{"compound": "SiN:H (Si-rich, amorphous, H content 13 at.%, model Si₅₂N₅₆H₁₆)", "system": "reaction Si-N + H2O → Si-OH + H-N of one molecule with one Si-N bond, for one typical Si–N bond of length 1.75 Å, Si bound to 1 H and 3 N, departing N bound to 3 Si, Si–N–Si angles of 108° and 125° to this bond", "method": "r²SCAN+rVV10", "remark": "barely checked against measurements; the glass is a bond-switching model; other bonds change too; probably about 0.2 eV too low, to judge by coupled cluster on molecules; the attacked bond doesn't fully break", "ΔE‡ relative to the molecule's lowest minimum beside the bond [eV]": 1.87}
{"compound": "Si(100)-(2×1), with one H on each dimer atom", "system": "etch step (*Si)2Si(OH)2 + H2O(g) → (*Si)Si(OH)3 + *SiH (H2O breaking the Si-Si back bond; once the site has reacted with 1 H2O), 1.18 nm² cell", "method": "rev-vdW-DF2//r²SCAN+rVV10", "remark": "r2SCAN+rVV10 missed its lab check on barriers", "energy barrier from the adsorbed state [eV]": 1.33, "energy of the transition state relative to the isolated reactants [eV]": 0.87, "barrier height for the reverse reaction [eV]": 1.63}
{"compound": "2×1-reconstructed Ge(001), otherwise H-terminated", "system": "reaction AsH2C(CH3)3(g) → AsHC(CH3)3* + H* (dissociative adsorption) at the two atoms of one dimer (bare Ge and bare Ge), 2.56 nm² simulation cell", "method": "HSE06-D3(BJ)//r²SCAN+rVV10 with a ωB97M-V cluster correction", "remark": "r2SCAN+rVV10 missed its lab check on barriers", "energy barrier measured from the adsorbed state [eV]": 0.96, "apparent activation energy (TS relative to the separated reactants) [eV]": -0.33, "reverse activation barrier E_a(rev) [eV]": 1.87}
{"compound": "GaN(101̄0) surface with every top-layer Ga capped by one NH₂ and every top-layer N capped by one H", "system": "reaction N-H* + HfCl4 → N-HfCl3* + HCl (first ligand exchange), 0.99 nm² simulation cell", "method": "HSE06-D3(BJ)//r²SCAN+rVV10", "remark": "r2SCAN+rVV10 missed its lab check on barriers; a higher saddle may lie on the way", "energy barrier measured from the adsorbed state [eV]": 0.86, "apparent activation energy (TS relative to the separated reactants) [eV]": -1.80, "reverse activation barrier measured from the adsorbed final state [eV]": 0.47, "E_a,overall incl. desorption (largest energy increase from any state to a later one) [eV]": 2.13}
{"compound": "methylated amorphous SiO2 (a model of SiOCH), with 2.8 Si-CH3 and 1.4 OH per nm²", "system": "reaction O-H* + Ru(C6H6)(chd) → O-Ru(C6H6)(chd·H)* (Ru(C6H6)(chd) = (benzene)(1,3-cyclohexadiene)ruthenium), 1.45 nm² cell", "method": "r²SCAN+rVV10", "remark": "this method missed its lab check on barriers; a lower path may exist; one patch of a glass that a learned potential made; the slab may have a lower form", "reaction barrier from the adsorbed state [eV]": 1.02, "apparent barrier (transition state vs. separated reactants) [eV]": 0.20}
{"compound": "clean TiN(100)", "system": "reaction imidazole → N2C3H3* + H* (by N-H scission, with the H going to the surface's N), 1.16 nm² periodic slab model", "method": "r²SCAN+rVV10", "remark": "this method missed its lab check on barriers; its electronic state is in doubt", "reaction barrier from the adsorbed state [eV]": 0.87}
{"compound": "clean Si(001) 2×1", "system": "reaction H2O(g) → OH* + H* (dissociative adsorption) at the two atoms of one dimer (bare Ge and bare Ge), 2.36 nm² simulation cell", "method": "r²SCAN+rVV10", "remark": "this method missed its lab check on barriers; the adsorbed state is at another site", "energy barrier measured from the adsorbed state [eV]": 1.04}
{"compound": "a-SiCN:H with 39 at.% H (modeled as Si₃₆N₂₂C₂₈H₅₄)", "system": "reaction Si-H + H2 → Si-H + H2 of one molecule with one Si-H bond, at the bond with the lowest-energy activated complex found", "method": "rev-vdW-DF2 on r²SCAN+rVV10 geometries", "remark": "barely checked against measurements; the glass is a bond-switching model; probably about 0.2 eV too low, to judge by coupled cluster on molecules", "ΔE‡ relative to the molecule's lowest minimum beside the bond [eV]": 1.48}
{"compound": "amorphous Al₂O₃ with 7.2×10¹⁴ OH/cm²", "system": "reaction [C6H5N]H* + Mo(NtBu)2(NMe2)2 → [C6H5N]Mo(NtBu)2(NMe2)* + HNMe2 (Mo(NtBu)2(NMe2)2 = bis(tert-butylimido)bis(dimethylamido)molybdenum) at a full inhibitor layer of aniline (bound by aniline + OH* → C6H6N* + H2O; 4.5 per nm²), less one molecule per cell,, 1.11 nm² periodic slab model", "method": "ωB97M-V//r²SCAN+rVV10", "remark": "not checked against measurements; crowded by its periodic images; one patch of a glass that a learned potential made; the slab has a lower form", "reaction barrier from the adsorbed state [eV]": 2.39}
{"compound": "clean NiAl(110)", "system": "etch step NF3(g) → F (on 1 Al) + 2 F (each on 2 Al) + N (on 2 Al and 2 Ni) (NF3 breaking its N-F bond), in-plane supercell area: 0.92 nm2", "method": "rev-vdW-DF2//r²SCAN+rVV10", "remark": "not checked against measurements", "energy barrier from the adsorbed state [eV]": 0.20, "energy of the transition state relative to the isolated reactants [eV]": 0.09, "barrier height for the reverse reaction [eV]": 9.81, "overall energy barrier (largest energy rise from any state to any later state) [eV]": 0.20}
{"compound": "H-covered 4H-SiC(000-1)", "system": "reaction SiHCl(g) + H* → SiH2Cl* (insertion in a surface bond) at a surface C atom, 0.98 nm² cell", "method": "rev-vdW-DF2//r²SCAN+rVV10", "remark": "not checked against measurements", "energy barrier measured from the adsorbed state [eV]": 0.98, "apparent activation energy (TS relative to the separated reactants) [eV]": 0.60, "reverse activation barrier E_a(rev) [eV]": 2.93, "overall activation energy, largest rise from any state to a later one [eV]": 0.98}
{"compound": "borophosphosilicate glass with three B and two P to 14 Si (modelled as Si28B6P4O75)", "system": "reaction Si-O + H2 → Si-H + H-O of one molecule with one Si-O bond, at the bond with the lowest transition state found", "method": "r²SCAN on r²SCAN+rVV10 geometries", "remark": "barely checked against measurements; the glass is a bond-switching model; probably about 0.2 eV too low, to judge by coupled cluster on molecules; a higher saddle may lie on the way", "ΔE‡ relative to the molecule's lowest minimum beside the bond [eV]": 1.55}
{"compound": "hydroxylated monoclinic-phase HfO₂ (1̄11), OH site density 2.3 per nm² terminal plus 2.3 per nm² bridging", "system": "reaction Ru(chd)(CO)3 → Ru(chd)(CO)2* + CO (neutral ligand's displacement; chd = 1,3-cyclohexadiene), 1.31 nm² simulation cell", "method": "RPBE//r²SCAN+rVV10", "remark": "not checked against measurements", "energy barrier measured from the adsorbed state [eV]": 1.54, "apparent activation energy (TS relative to the separated reactants) [eV]": 2.05, "reverse activation barrier measured from the adsorbed final state [eV]": 0.10, "E_a,overall incl. desorption (largest energy increase from any state to a later one) [eV]": 2.05}
{"compound": "F-covered Mo(110) (0.9 F atoms per nm² on the terrace)", "system": "etch step *MoO + *F → MoOF(g) (the Mo is an adatom, and takes F from the terrace), in-plane supercell area: 1.12 nm2", "method": "rev-vdW-DF2//r²SCAN+rVV10", "remark": "not checked against measurements; a higher saddle may lie on the way", "forward activation energy [eV]": 0.24, "reverse reaction barrier with the products still adsorbed [eV]": 0.61}
{"compound": "bare Rh(111)", "system": "reaction Et* + H* → C2H6 (ligand's removal by adsorbed hydrogen; following C2H6 → Et* + H*), 0.99 nm² cell", "method": "RPBE//r²SCAN+rVV10", "remark": "not checked against measurements; its electronic state is in doubt; r2SCAN+rVV10's magnetism here may be an artefact", "activation energy barrier (E_a) [eV]": 0.32, "reverse activation barrier measured from the adsorbed final state [eV]": 0.81}
{"compound": "clean 2×1-reconstructed Si(001) surface with one P impurity just beneath the reaction site", "system": "reaction PH3(g) → PH2* + H* (dissociative adsorption) at the two atoms of one dimer (bare Si and bare Si), 2.36 nm² simulation cell", "method": "RPBE//r²SCAN+rVV10", "remark": "r2SCAN+rVV10 missed its lab check on barriers; the adsorbed state is at another site", "energy barrier measured from the adsorbed state [eV]": 0.70}
{"compound": "bare MgO(100)", "system": "etch step Br2(g) → Br (on 1 Mg) + Br (on 1 O) (Br2 breaking its Br-Br bond), 1.41 nm² cell", "method": "HSE06-D3(BJ)//r²SCAN+rVV10", "remark": "not checked against measurements", "activation energy E_a with respect to the adsorbed reactant state [eV]": 0.98, "E(TS) − E(separated reactants) [eV]": 0.07, "overall activation energy (maximum energy increase from any state to any subsequent state) [eV]": 0.98}
{"compound": "pristine anatase TiO₂(001)", "system": "etch step CF4(g) → CF3 (on 1 O and 1 Ti) + F (on 1 Ti) (CF4 breaking its C-F bond), in-plane supercell area: 1.28 nm2", "method": "r²SCAN+rVV10", "remark": "not checked against measurements; a higher saddle may lie on the way; the saddle covers only a later part of the step", "energy barrier from the adsorbed state [eV]": 1.66, "energy of the transition state relative to the isolated reactants [eV]": 1.38, "overall energy barrier (largest energy rise from any state to any later state) [eV]": 1.66}
{"compound": "β-Si3N4(0001) with 6.0 OH and 6.0 NH per nm²", "system": "reaction O-H* + Ru(EtCp)2 → O-Ru(EtCp)* + EtCpH (Ru(EtCp)2 = bis(ethylcyclopentadienyl)ruthenium), 1.50 nm² cell", "method": "optB88-vdW//r²SCAN+rVV10", "remark": "r2SCAN+rVV10 missed its lab check on barriers; the slab has a lower form", "reaction barrier from the adsorbed state [eV]": 1.57, "apparent barrier (transition state vs. separated reactants) [eV]": 0.52}
{"compound": "a-SiO₂ with OH:Si = 1:6 (Si₃₆O₇₅H₆ cell)", "system": "reaction Si-OH + H2O → Si-OH + H2O of one molecule with one Si-OH bond, at the bond with the lowest-energy activated complex found", "method": "rev-vdW-DF2 on r²SCAN+rVV10 geometries", "remark": "barely checked against measurements; the glass is a bond-switching model; probably about 0.2 eV too low, to judge by coupled cluster on molecules", "ΔE‡ relative to the molecule's lowest minimum beside the bond [eV]": 1.45}
{"compound": "β-ZrF₄ (100) surface", "system": "ligand transfer F* + GeCl4 → Cl* + GeFCl3, which hands Cl to a top Zr atom (originally bonded to 6 F), in-plane supercell area: 1.54 nm2", "method": "rev-vdW-DF2//r²SCAN+rVV10", "remark": "r2SCAN+rVV10 missed its lab check on barriers", "energy barrier from the adsorbed state [eV]": 0.68, "energy of the transition state relative to the isolated reactants [eV]": 0.30, "reverse reaction barrier with the products still adsorbed [eV]": 0.30, "E_a,overall (largest rise from any state to a later one, incl. desorption) [eV]": 0.77}
{"compound": "clean (0001) surface of ruthenium", "system": "reaction RuO4 → RuO4* (between the inhibitors) at a full inhibitor layer of butanal (bound by butanal → C4H7O* + ½ H2; 3.8 per nm²), 1.57 nm² periodic slab model", "method": "r²SCAN+rVV10", "remark": "not checked against measurements; the adsorbed precursor is ionized, so this holds only at about one per cell; the inhibitors move aside, over an unknown barrier; the top may be a constrained point on the way into the layer", "reaction barrier from the adsorbed state [eV]": 0.50}
{"compound": "amorphous Ta₂O₅ with 4.7×10¹⁴ OH/cm²", "system": "reaction pyridine → C5H5N(H)* (in which the surface's O-H bond parts, with what it took from the surface in brackets), 1.27 nm² periodic slab model", "method": "rev-vdW-DF2//r²SCAN+rVV10", "remark": "r2SCAN+rVV10 missed its lab check on barriers; from a constrained structure, not a true saddle; one patch of a glass that a learned potential made; the slab has a lower form", "reaction barrier from the adsorbed state [eV]": 0.20, "apparent barrier (transition state vs. separated reactants) [eV]": -1.11}
{"compound": "clean AlN(101̄0)", "system": "etch step *NH2 + *NH → *N + NH3(g) (NH3 forming from NH2 and a neighbouring NH; once the site has reacted with 3 HCl), in-plane supercell area: 0.93 nm2", "method": "RPBE//r²SCAN+rVV10", "remark": "not checked against measurements; the initial surface may have a lower form", "forward activation energy [eV]": 2.93, "reverse reaction barrier with the products still adsorbed [eV]": 0.33}